Simulation summary

NH<sub>2</sub>NH* on Mo(110) with C5H5 preadsorbed at 1.7 nm⁻², simulation cell of 1.75 nm² in the surface plane / rev-vdW-DF2 (remark: this method missed its lab check on clean surfaces; the clean surface's cell may differ in width) / ΔΔE_ads vs. clean surface (positive = weaker binding): 0.24 eV
NH2 adsorbed on Ru(0001) precovered with 1.3 dmbd per nm², 1.59 nm² cell, dmbd: 2,3-dimethylbutadiene / optB88-vdW//rev-vdW-DF2 (remark: the same calculation in rev-vdW-DF2 missed its lab check on clean surfaces; the clean surface's cell may differ in width) / ΔΔE_ads vs. clean surface (positive = weaker binding): 0.05 eV